Relaxed structures from a DFT study of Zn on Al's site near the interface of amorphous Al2O3 on amorphous In3GaZn2O8

They can include metastable forms and reference structures, such as a clean host or a free molecule. Learned potentials proposed many of the starting structures, and made any amorphous part.

A periodic cell (Al51Ga10In30O158Zn21, charge +1), relaxed in r2SCAN:
270
Lattice="11 0 0 0 11 0 0 0 26.1985" pbc="T T T"
O 0.273 10.019 0.237
In 8.276 3.497 0.344
O 7.526 9.447 0.288
In 2.561 3.732 0.651
O 5.568 7.123 0.687
Zn 6.896 0.209 0.818
Zn 3.618 0.304 0.805
O 9.214 5.147 1.077
Ga 5.737 5.229 1.069
In 3.48 7.431 1.122
In 9.395 9.105 1.088
O 5.95 3.177 1.163
O 1.329 7.713 1.188
O 3.855 5.197 1.442
In 0.068 6.035 1.403
Zn 0.066 2.393 1.605
O 9.194 2.236 1.714
O 3.283 9.637 1.771
O 3.31 2.019 1.939
Zn 1.341 9.711 1.942
O 1.048 3.937 2.287
O 9.417 7.492 2.434
O 5.84 0.093 2.464
O 0.866 0.774 2.572
O 8.848 10.522 2.598
In 5.337 2.117 2.81
O 6.509 5.589 2.811
Zn 8.444 5.715 2.752
O 3.953 7.246 3.2
Zn 4.14 5.179 3.43
Ga 10.336 0.082 3.51
Ga 2.34 1.521 3.475
Zn 8.882 2.716 3.53
O 0.558 6.499 3.623
O 0.247 9.427 3.644
In 4.284 9.442 3.592
O 7.171 1.966 3.946
O 9.435 4.484 4.048
Ga 10.19 7.729 4.127
In 7.271 10.686 4.153
O 3.533 0.351 4.305
O 4.713 3.513 4.251
In 0.647 4.429 4.313
Zn 2.303 7.113 4.281
O 6.138 8.921 4.294
O 10.054 1.486 4.622
In 6.41 6.875 4.584
O 2.653 5.28 4.823
O 1.785 2.56 4.899
O 8.535 7.107 5.038
O 2.933 8.703 5.245
Zn 1.175 9.49 5.384
In 6.339 2.854 5.648
O 8.835 10.143 5.598
O 6.852 4.98 5.741
O 10.845 8.092 5.912
O 6.362 0.501 5.996
Zn 4.325 0.49 6.051
In 3.182 3.858 6.143
In 8.975 4.987 6.082
O 0.126 4.842 6.317
O 5.133 6.883 6.285
In 9.18 1.015 6.479
Zn 1.184 1.605 6.52
O 4.531 2.358 6.643
O 8.166 2.936 6.764
In 8.879 8.39 6.861
O 1.111 10.681 6.864
Zn 0.407 6.566 7.067
In 3.883 8.247 7.129
Zn 5.852 5.465 7.343
O 10.627 2.069 7.478
O 4.306 10.289 7.61
O 2.122 2.851 7.729
O 9.377 6.416 7.676
O 1.788 7.769 7.874
O 7.158 8.72 7.994
In 6.447 10.748 8
O 4.176 4.711 8.097
Ga 0.926 9.471 8.222
O 8.384 0.55 8.385
In 4.005 2.546 8.711
O 10.175 9.151 8.795
O 5.959 1.705 8.919
In 7.793 2.754 8.863
O 6.824 4.816 8.92
In 0.387 3.051 9.125
O 4.363 8.025 9.246
Zn 8.643 5.591 9.264
O 9.444 3.845 9.709
Zn 2.303 7.507 9.818
O 1.823 9.654 9.837
In 6.574 8.169 9.934
In 3.962 10.106 9.864
O 3.266 1.074 9.989
In 4.831 5.197 10.086
In 9.28 0.06 10.185
O 6.083 10.214 10.18
O 10.881 1.324 10.313
Ga 10.17 8.046 10.34
O 1.867 3.754 10.385
O 8.516 7.195 10.411
O 0.55 6.904 10.603
Zn 1.512 0.435 10.66
O 4.643 3.237 10.727
Zn 5.967 1.594 10.918
O 7.967 1.653 10.875
O 3.218 6.313 11.068
O 6.025 6.504 11.166
O 9.868 9.512 11.515
Ga 3.012 2.758 11.578
In 1.434 5.326 11.847
In 9.212 2.949 11.882
O 3.745 9.548 12.008
Zn 7.893 6.391 12.149
O 2.098 1.305 12.307
In 4.497 7.483 12.316
O 10.851 4.001 12.394
O 7.932 4.531 12.564
O 5.297 1.234 12.679
O 6.252 8.595 12.673
O 2.913 4.099 12.848
Zn 5.501 10.354 12.824
O 10.013 1.387 13.269
Ga 9.925 8.977 13.301
O 8.702 7.58 13.484
Ga 0.827 1.442 13.593
In 2.456 9.481 13.647
O 0.627 8.391 13.713
O 0.904 5.681 13.994
O 3.396 7.543 14.005
Al 10.952 4.238 14.124
Ga 5.89 2.07 14.187
O 5.677 3.913 14.219
Al 7.525 4.235 14.261
O 7.706 2.425 14.417
Zn 3.842 4.493 14.39
In 7.143 8.519 14.588
O 1.315 10.968 14.574
O 0.93 2.899 14.706
O 6.345 10.47 14.662
O 9.405 9.931 14.816
Al 0.748 7.105 14.936
O 9.425 4.525 14.96
In 9.132 1.083 15.196
O 7.272 5.733 15.323
O 3.062 9.409 15.708
O 10.201 7.27 15.842
O 5.242 1.594 15.905
O 4.048 5.795 15.904
Al 8.969 5.976 15.922
Al 3.638 7.662 15.859
O 5.616 7.711 15.932
O 3.008 3.552 16.249
O 1.913 6.905 16.211
Al 6.132 0.084 16.286
Al 9.765 8.976 16.317
Al 1.823 10.547 16.278
Al 5.771 5.883 16.381
Al 1.215 2.66 16.467
O 8.073 8.494 16.622
O 10.377 2.085 16.652
Al 2.369 5.215 16.687
O 7.821 0.417 16.773
O 2.051 1.175 16.876
Al 4.542 2.898 16.933
O 0.282 9.747 16.938
O 0.643 4.323 17.032
O 5.745 4.205 17.192
Al 9.77 3.579 17.413
O 5.48 9.873 17.388
O 8.884 5.164 17.493
Al 6.527 8.307 17.488
O 8.035 2.897 17.832
O 3.844 7.788 17.857
O 6.618 6.44 17.953
Al 7.262 4.477 18.103
O 2.579 10.289 18.207
Al 7.915 1.238 18.337
O 4.206 2.079 18.43
O 2.533 5.328 18.438
Al 4.08 9.439 18.364
Al 2.547 1.17 18.711
Al 0.824 9.657 18.683
O 1.42 2.591 18.836
Al 2.697 6.991 18.936
O 6.46 0.634 19.143
Al 1.096 4.39 19.079
O 10.19 3.51 19.195
O 1.313 8.028 19.154
O 6.807 8.588 19.243
O 10.131 9.116 19.257
O 9.322 0.902 19.366
O 0.011 5.777 19.439
O 0.776 0.218 19.605
Al 10.885 1.863 19.575
Al 7.199 6.856 19.684
Al 5.077 1.601 19.94
O 7.492 4.791 19.855
Al 10.646 7.47 19.887
Al 9.407 5.057 19.98
O 8.913 6.844 20.047
O 4.514 9.415 20.158
Al 6.367 10.047 20.297
Al 9.472 10.373 20.27
O 3.376 0.92 20.366
O 3.416 6.819 20.528
O 5.891 2.918 20.935
O 1.792 4.372 20.88
O 5.92 6.454 20.866
O 7.961 10.225 21.078
O 0.402 1.919 21.317
Al 6.107 4.709 21.321
Al 4.796 7.817 21.296
O 5.598 0.451 21.373
Al 3.788 10.573 21.498
Al 0.919 0.21 21.558
O 9.801 4.629 21.648
Al 2.927 5.532 21.62
O 0.154 7.441 21.604
O 2.082 9.868 21.603
O 10.389 10.373 21.753
O 6.134 8.826 21.984
Al 1.356 3.135 22.072
O 4.362 4.655 22.207
Al 6.449 1.787 22.27
Al 1.696 8.188 22.422
Al 0.077 5.752 22.534
O 3.594 8.198 22.614
O 8.128 2.259 22.736
Al 7.548 9.558 22.658
O 7.162 4.859 22.831
O 1.843 6.315 22.782
O 2.782 2.505 22.866
Al 8.785 4.053 22.995
O 0.626 4.071 23.334
O 4.067 10.83 23.259
O 0.859 0.385 23.511
Al 4.108 3.437 23.499
O 8.957 8.881 23.487
Al 10.43 9.999 23.467
O 7.038 0.025 23.642
O 5.568 2.434 23.687
O 9.81 5.928 23.758
O 0.7 8.762 23.885
Zn 2.707 0.924 23.96
Al 8.358 1.286 24.245
O 4.967 6.389 24.181
Al 4.109 7.87 24.245
Al 6.531 5.735 24.259
Al 9.217 7.378 24.444
Al 5.388 10.734 24.372
O 9.728 0.256 24.642
O 9.327 3.45 24.631
O 7.526 7.087 24.878
O 5.345 9.043 24.88
Al 0.058 3.845 24.961
O 3.962 3.373 25.295
Al 0.474 0.581 25.352
O 2.773 8.001 25.372
Al 5.642 2.575 25.593
O 6.573 4.571 25.593
Al 0.981 8.374 25.647
O 2.246 0.524 25.722
O 7.411 1.762 25.676
O 5.154 0.738 25.835
O 10.232 7.706 25.849
O 0.431 2.316 25.856
Al 6.518 8.168 25.872
O 0.995 4.939 25.989

A periodic cell (Al51Ga10In30O158Zn21, net moment 1 μB), relaxed in r2SCAN:
270
Lattice="11 0 0 0 11 0 0 0 26.1985" pbc="T T T"
O 0.278 10.025 0.235
O 7.531 9.459 0.283
In 8.278 3.503 0.361
In 2.561 3.738 0.649
O 5.571 7.141 0.693
Zn 6.917 0.228 0.816
Zn 3.634 0.31 0.812
Ga 5.741 5.244 1.069
O 9.214 5.164 1.064
In 3.482 7.439 1.121
In 9.397 9.107 1.086
O 5.955 3.188 1.163
O 1.329 7.717 1.184
O 3.857 5.206 1.439
In 0.069 6.038 1.402
Zn 0.059 2.404 1.608
O 9.19 2.226 1.712
O 3.284 9.644 1.775
O 3.312 2.027 1.939
Zn 1.343 9.719 1.942
O 1.049 3.949 2.283
O 9.423 7.496 2.433
O 5.844 0.106 2.452
O 0.868 0.782 2.572
O 8.849 10.512 2.602
Zn 8.449 5.719 2.748
In 5.343 2.125 2.808
O 6.513 5.598 2.807
O 3.946 7.249 3.2
Zn 4.137 5.181 3.432
Ga 10.335 0.087 3.506
Ga 2.343 1.529 3.474
Zn 8.884 2.718 3.528
O 0.561 6.505 3.626
O 0.251 9.434 3.643
In 4.28 9.441 3.599
O 7.173 1.968 3.95
O 9.441 4.488 4.043
Ga 10.192 7.736 4.128
In 7.27 10.689 4.149
O 4.712 3.516 4.244
O 3.531 0.353 4.304
In 0.649 4.434 4.313
Zn 2.303 7.117 4.291
O 6.142 8.923 4.273
O 10.056 1.486 4.624
In 6.412 6.877 4.588
O 2.655 5.284 4.83
O 1.784 2.569 4.895
O 8.538 7.112 5.036
O 2.932 8.708 5.25
Zn 1.175 9.496 5.386
In 6.334 2.865 5.646
O 8.832 10.142 5.595
O 6.857 4.98 5.727
O 10.846 8.096 5.913
O 6.362 0.501 5.996
Zn 4.325 0.497 6.052
In 8.973 4.989 6.078
In 3.171 3.87 6.167
O 0.126 4.843 6.318
O 5.147 6.902 6.288
In 9.166 1.016 6.476
Zn 1.173 1.607 6.508
O 4.527 2.364 6.638
O 8.162 2.938 6.763
In 8.878 8.393 6.862
O 1.1 10.685 6.868
Zn 0.403 6.568 7.069
In 3.89 8.25 7.135
Zn 5.86 5.469 7.343
O 10.614 2.076 7.472
O 4.303 10.296 7.61
O 2.118 2.833 7.732
O 9.376 6.418 7.676
O 1.788 7.77 7.876
O 7.164 8.73 8.001
In 6.445 10.753 8.003
O 4.169 4.707 8.091
Ga 0.924 9.473 8.222
O 8.383 0.552 8.387
In 4.004 2.546 8.713
O 10.174 9.151 8.799
O 5.96 1.708 8.916
In 7.79 2.764 8.863
O 6.83 4.814 8.929
In 0.392 3.051 9.122
O 4.377 8.033 9.248
Zn 8.641 5.595 9.268
O 9.451 3.846 9.711
Zn 2.29 7.514 9.823
O 1.821 9.654 9.837
In 6.569 8.173 9.938
In 3.963 10.107 9.867
O 3.272 1.074 9.995
In 4.824 5.202 10.075
In 9.279 0.065 10.185
O 6.085 10.222 10.187
O 10.885 1.322 10.306
Ga 10.164 8.048 10.346
O 1.867 3.755 10.386
O 8.51 7.2 10.416
O 0.539 6.902 10.613
Zn 1.517 0.438 10.663
O 4.645 3.244 10.724
Zn 5.966 1.601 10.917
O 7.97 1.659 10.877
O 3.213 6.321 11.062
O 6.02 6.5 11.165
O 9.865 9.515 11.52
Ga 3.018 2.765 11.582
In 1.442 5.323 11.849
In 9.215 2.958 11.878
O 3.734 9.545 12.004
Zn 7.879 6.4 12.153
O 2.1 1.31 12.311
In 4.495 7.488 12.31
O 10.854 4.002 12.402
O 7.936 4.537 12.57
O 5.3 1.242 12.681
O 6.257 8.59 12.667
Zn 5.511 10.358 12.806
O 2.915 4.101 12.85
O 10.015 1.391 13.27
Ga 9.925 8.977 13.305
O 8.705 7.579 13.494
Ga 0.831 1.448 13.595
In 2.459 9.487 13.647
O 0.629 8.396 13.719
O 0.903 5.684 14
O 3.4 7.547 14.007
Al 10.955 4.24 14.131
Ga 5.892 2.068 14.19
O 5.681 3.912 14.228
Al 7.526 4.236 14.265
O 7.709 2.427 14.426
Zn 3.846 4.499 14.385
In 7.136 8.527 14.582
O 1.318 10.973 14.578
O 0.927 2.899 14.715
O 6.347 10.476 14.668
O 9.41 9.936 14.82
Al 0.749 7.109 14.939
O 9.426 4.528 14.966
In 9.138 1.088 15.199
O 7.271 5.734 15.326
O 3.063 9.411 15.712
O 10.204 7.274 15.848
O 5.246 1.597 15.913
O 4.048 5.796 15.905
Al 8.969 5.983 15.924
Al 3.639 7.664 15.859
O 5.616 7.713 15.933
O 1.916 6.908 16.212
Al 6.14 0.087 16.29
O 3.007 3.553 16.258
Al 9.766 8.979 16.32
Al 1.824 10.55 16.281
Al 5.771 5.885 16.383
Al 1.216 2.665 16.476
O 8.074 8.495 16.621
O 10.377 2.088 16.662
Al 2.368 5.217 16.689
O 7.828 0.419 16.779
O 2.049 1.177 16.882
Al 4.541 2.9 16.938
O 0.284 9.751 16.941
O 0.641 4.33 17.027
O 5.743 4.209 17.199
Al 9.773 3.587 17.415
O 5.482 9.876 17.39
O 8.881 5.17 17.494
Al 6.528 8.31 17.488
O 8.035 2.903 17.834
O 3.847 7.79 17.861
O 6.616 6.445 17.954
Al 7.262 4.482 18.107
O 2.584 10.292 18.209
Al 7.919 1.244 18.341
O 4.205 2.082 18.436
O 2.534 5.334 18.439
Al 4.082 9.441 18.366
Al 2.543 1.173 18.72
Al 0.827 9.663 18.688
O 1.423 2.603 18.836
Al 2.698 6.995 18.942
O 6.462 0.641 19.143
Al 1.095 4.405 19.087
O 10.191 3.516 19.196
O 1.318 8.036 19.156
O 6.806 8.594 19.242
O 10.137 9.125 19.262
O 9.325 0.91 19.37
O 0.008 5.789 19.421
O 0.784 0.231 19.601
Al 10.888 1.873 19.576
Al 7.201 6.862 19.686
Al 5.078 1.605 19.947
O 7.491 4.799 19.856
Al 10.651 7.475 19.898
Al 9.412 5.074 19.971
O 8.91 6.856 20.045
O 4.516 9.419 20.159
Al 6.368 10.052 20.299
Al 9.475 10.38 20.273
O 3.376 0.925 20.373
O 3.416 6.824 20.535
O 5.894 2.922 20.939
O 1.791 4.386 20.887
O 5.921 6.461 20.867
O 7.963 10.233 21.075
O 0.409 1.928 21.316
Al 6.109 4.715 21.325
Al 4.798 7.823 21.3
O 5.602 0.456 21.372
Al 3.783 10.571 21.503
Al 0.923 0.22 21.567
O 9.808 4.649 21.639
Al 2.925 5.545 21.639
O 0.154 7.45 21.609
O 2.078 9.872 21.601
O 10.387 10.392 21.757
O 6.138 8.836 21.985
Al 1.355 3.149 22.075
O 4.367 4.664 22.208
Al 6.46 1.789 22.275
Al 1.69 8.182 22.42
Al 0.087 5.773 22.53
O 3.596 8.215 22.61
O 8.136 2.284 22.726
Al 7.55 9.576 22.66
O 7.165 4.876 22.834
O 1.854 6.317 22.812
O 2.78 2.524 22.875
Al 8.801 4.091 23
O 0.609 4.074 23.333
O 4.071 10.845 23.259
O 0.867 0.389 23.514
Al 4.112 3.449 23.499
O 8.957 8.893 23.489
Al 10.433 10.011 23.469
O 7.044 0.055 23.631
O 5.572 2.446 23.687
O 9.794 5.92 23.754
O 0.699 8.769 23.886
Zn 2.712 0.937 23.964
Al 8.386 1.338 24.246
O 4.97 6.409 24.182
Al 4.109 7.886 24.241
Al 6.528 5.748 24.261
Al 9.218 7.382 24.44
Al 5.396 10.754 24.369
O 9.731 0.272 24.644
O 9.325 3.43 24.632
O 7.527 7.098 24.88
O 5.351 9.06 24.873
Al 0.057 3.845 24.962
O 3.966 3.384 25.297
Al 0.479 0.588 25.351
O 2.78 8.024 25.375
Al 5.648 2.589 25.593
O 6.575 4.583 25.594
Al 0.983 8.382 25.644
O 2.252 0.537 25.733
O 7.413 1.777 25.674
O 5.158 0.752 25.833
O 10.234 7.712 25.843
O 0.444 2.322 25.856
Al 6.518 8.181 25.869
O 0.995 4.946 25.984

A periodic cell (Al51Ga10In30O158Zn21, charge -1), relaxed in r2SCAN:
270
Lattice="11 0 0 0 11 0 0 0 26.1985" pbc="T T T"
O 0.246 10.018 0.246
O 7.518 9.457 0.285
In 8.261 3.505 0.365
In 2.54 3.72 0.641
O 5.553 7.139 0.679
Zn 6.903 0.227 0.812
Zn 3.611 0.305 0.801
Ga 5.723 5.242 1.064
O 9.203 5.168 1.051
In 3.466 7.436 1.122
In 9.386 9.106 1.085
O 5.945 3.187 1.158
O 1.317 7.715 1.184
O 3.838 5.197 1.43
In 0.063 6.032 1.398
Zn 0.045 2.395 1.603
O 9.173 2.226 1.708
O 3.277 9.633 1.782
O 3.297 2.032 1.945
Zn 1.335 9.736 1.933
O 1.025 3.954 2.277
O 5.834 0.108 2.449
O 9.417 7.494 2.43
O 0.853 0.78 2.576
O 8.836 10.508 2.607
Zn 8.44 5.722 2.738
In 5.326 2.123 2.804
O 6.507 5.6 2.793
O 3.942 7.232 3.198
Zn 4.114 5.17 3.425
Ga 10.32 0.085 3.514
Ga 2.329 1.53 3.478
Zn 8.865 2.722 3.523
O 0.551 6.501 3.628
O 0.241 9.432 3.641
In 4.272 9.436 3.602
O 7.155 1.97 3.95
O 9.425 4.493 4.036
Ga 10.185 7.735 4.127
O 4.697 3.515 4.237
O 6.143 8.918 4.246
In 7.259 10.694 4.152
O 3.513 0.346 4.305
In 0.632 4.425 4.314
Zn 2.296 7.108 4.287
O 10.035 1.496 4.615
In 6.397 6.874 4.582
O 2.639 5.278 4.835
O 1.762 2.567 4.895
O 8.528 7.12 5.034
O 2.937 8.69 5.245
Zn 1.179 9.486 5.372
In 6.315 2.87 5.642
O 8.828 10.155 5.599
O 6.841 4.986 5.707
O 10.84 8.096 5.915
O 6.334 0.488 5.989
Zn 4.299 0.497 6.057
In 8.952 4.996 6.072
In 3.148 3.868 6.178
O 0.101 4.832 6.32
O 5.165 6.932 6.302
In 9.157 1.04 6.478
Zn 1.177 1.577 6.522
O 4.516 2.365 6.634
O 8.137 2.947 6.761
In 8.866 8.402 6.857
O 1.21 10.645 6.867
Zn 0.387 6.561 7.065
In 3.879 8.251 7.142
Zn 5.859 5.472 7.34
O 10.625 1.932 7.549
O 4.292 10.297 7.623
O 2.118 2.84 7.732
O 9.362 6.428 7.672
O 1.781 7.751 7.886
O 7.165 8.739 8.02
In 6.424 10.756 8.002
O 4.17 4.717 8.096
Ga 0.933 9.465 8.218
O 8.35 0.546 8.385
In 3.989 2.557 8.713
O 10.178 9.164 8.803
O 5.943 1.712 8.916
In 7.78 2.766 8.859
O 6.833 4.815 8.937
In 0.387 3.025 9.095
Zn 8.64 5.596 9.265
O 4.362 8.04 9.264
O 9.453 3.847 9.701
Zn 2.291 7.502 9.826
O 1.804 9.659 9.848
In 3.941 10.119 9.872
O 3.243 1.088 10.008
In 6.563 8.182 9.951
In 4.836 5.197 10.069
In 9.284 0.067 10.156
O 6.061 10.229 10.202
Ga 10.165 8.051 10.346
O 10.846 1.363 10.406
O 1.846 3.736 10.391
O 8.51 7.202 10.42
O 0.538 6.905 10.625
Zn 1.483 0.442 10.673
O 4.639 3.244 10.731
Zn 5.964 1.612 10.917
O 7.961 1.657 10.872
O 3.212 6.306 11.068
O 6.02 6.497 11.171
O 9.858 9.518 11.52
Ga 3.007 2.743 11.572
In 9.252 2.934 11.843
In 1.44 5.306 11.846
O 3.726 9.541 12.009
Zn 7.887 6.375 12.146
O 2.1 1.289 12.33
In 4.488 7.486 12.305
O 10.85 4.009 12.417
O 7.951 4.515 12.569
O 5.298 1.24 12.683
O 6.25 8.591 12.663
Zn 5.509 10.358 12.792
O 2.901 4.075 12.853
O 10.011 1.395 13.295
Ga 9.917 8.97 13.299
O 8.698 7.569 13.491
Ga 0.829 1.441 13.608
In 2.45 9.484 13.646
O 0.621 8.387 13.719
O 0.911 5.671 14.016
O 3.394 7.543 14.004
Al 10.955 4.231 14.145
Ga 5.885 2.064 14.194
O 5.677 3.91 14.222
Al 7.529 4.222 14.26
Zn 3.839 4.492 14.376
O 7.696 2.42 14.455
In 7.131 8.524 14.575
O 1.304 10.958 14.588
O 0.923 2.888 14.732
O 6.34 10.47 14.669
O 9.4 9.925 14.819
Al 0.745 7.102 14.94
O 9.425 4.517 14.981
In 9.134 1.082 15.207
O 7.267 5.723 15.323
O 3.06 9.405 15.711
O 10.199 7.265 15.848
O 5.235 1.59 15.916
O 4.04 5.788 15.898
Al 8.961 5.978 15.926
Al 3.633 7.657 15.855
O 5.61 7.703 15.926
O 1.912 6.909 16.215
Al 6.133 0.081 16.291
O 2.998 3.547 16.267
Al 9.759 8.97 16.318
Al 1.82 10.539 16.285
Al 5.764 5.875 16.375
Al 1.212 2.658 16.495
O 8.068 8.482 16.619
O 10.373 2.079 16.678
Al 2.357 5.213 16.686
O 7.823 0.408 16.781
O 2.047 1.165 16.883
Al 4.53 2.892 16.942
O 0.277 9.74 16.942
O 0.629 4.332 17.019
O 5.733 4.201 17.196
Al 9.766 3.588 17.409
O 5.474 9.866 17.385
O 8.869 5.168 17.498
Al 6.519 8.3 17.483
O 8.027 2.898 17.83
O 6.604 6.437 17.949
O 3.844 7.78 17.861
Al 7.251 4.476 18.105
O 2.579 10.279 18.207
Al 7.911 1.24 18.34
O 4.195 2.076 18.441
O 2.525 5.33 18.436
Al 4.077 9.431 18.365
Al 2.528 1.162 18.725
Al 0.822 9.658 18.692
O 1.415 2.606 18.816
Al 2.691 6.989 18.944
O 6.451 0.635 19.134
Al 1.084 4.407 19.09
O 10.182 3.514 19.19
O 1.312 8.031 19.156
O 6.793 8.586 19.238
O 10.131 9.123 19.263
O 9.317 0.906 19.367
O 10.996 5.789 19.409
O 0.784 0.236 19.585
Al 10.88 1.87 19.566
Al 7.188 6.854 19.684
Al 5.07 1.597 19.949
O 7.479 4.795 19.853
Al 10.643 7.471 19.903
Al 9.403 5.075 19.961
O 8.898 6.854 20.035
O 4.506 9.412 20.157
Al 6.355 10.044 20.299
Al 9.464 10.376 20.271
O 3.367 0.918 20.373
O 3.408 6.815 20.536
O 5.888 2.913 20.941
O 1.781 4.384 20.886
O 5.91 6.455 20.865
O 7.951 10.228 21.069
O 0.404 1.93 21.301
Al 6.097 4.707 21.328
Al 4.789 7.816 21.305
O 5.596 0.449 21.363
Al 3.765 10.561 21.502
Al 0.911 0.224 21.583
O 9.796 4.654 21.628
Al 2.912 5.543 21.648
O 0.139 7.448 21.609
O 2.059 9.866 21.588
O 10.373 10.396 21.751
O 6.134 8.831 21.981
Al 1.343 3.147 22.078
O 4.358 4.656 22.206
Al 6.458 1.773 22.28
Al 1.669 8.176 22.418
Al 0.077 5.778 22.525
O 3.582 8.219 22.605
O 8.131 2.29 22.716
Al 7.541 9.583 22.66
O 7.156 4.877 22.831
O 1.846 6.313 22.821
O 2.762 2.524 22.88
Al 8.796 4.102 22.995
O 4.065 10.842 23.248
O 0.58 4.071 23.326
O 0.851 0.392 23.497
Al 4.099 3.438 23.496
O 8.947 8.902 23.491
Al 10.427 10.029 23.471
O 7.032 0.069 23.618
O 5.563 2.442 23.683
O 9.771 5.916 23.745
O 0.686 8.773 23.887
Zn 2.702 0.921 23.98
Al 8.399 1.368 24.25
O 4.965 6.421 24.16
Al 4.096 7.891 24.238
Al 6.519 5.753 24.257
Al 9.21 7.386 24.434
Al 5.384 10.76 24.363
O 9.307 3.418 24.626
O 9.724 0.28 24.652
O 7.518 7.102 24.875
O 5.342 9.065 24.866
Al 0.042 3.839 24.96
O 3.96 3.384 25.294
Al 0.496 0.587 25.356
O 2.768 8.017 25.373
Al 5.637 2.584 25.589
O 6.562 4.589 25.591
Al 0.973 8.387 25.645
O 2.236 0.479 25.74
O 7.403 1.781 25.669
O 5.152 0.751 25.832
O 10.226 7.704 25.837
O 0.437 2.329 25.853
Al 6.505 8.182 25.864
O 0.983 4.946 25.974
